gaseous ZnMe(NSi2H6), name: (disilylamido)(methyl)zinc by ωB97M-V without VV10//ωB97X-D3(BJ) => molecular dipole moment 1.69 D
gaseous NClBr, name: bromochloronitrogen by ωB97M-V without VV10//ωB97X-D3(BJ) => molecular dipole moment 0.85 D
gaseous TaO(OH)3, name: trihydroxooxotantalum by ωB97M-V without VV10//ωB97X-D3(BJ) => molecular dipole moment 0.17 D
gaseous [Rh(CO)4]2 by PBE0-D3(BJ) => μ 0.00 D, highest occupied molecular orbital (HOMO) energy -6.53 eV, theoretical HOMO-LUMO energy gap 4.27 eV, zero-point vibrational correction 172.0 kJ mol⁻¹, S⦵(298 K) 634 J/(mol K), harmonic frequency of the strongest IR band 2138 cm⁻¹
neutral Ga atom interacting with a neutral Pb atom in vacuum, lowest electronic state found, positive if the Pb end is positive by scalar-relativistic r2SCAN => μ at 0.8 Å separation -3.16 D, μ at 0.9 Å separation -1.03 D, μ at 1 Å separation -0.43 D, μ at 1.1 Å separation 0.05 D, μ at 1.2 Å separation 0.26 D, μ at 1.3 Å separation 0.30 D
gaseous Si(OCH3)3(CH2CH2CH2) by ωB97X-D3(BJ) => molecular dipole moment 1.13 D
gaseous MoO2(CH3)I by ωB97X-D3(BJ) => molecular dipole moment 2.53 D
gaseous TiOBr2, name: dibromooxotitanium by ωB97M-V without VV10//ωB97X-D3(BJ) => molecular dipole moment 0.54 D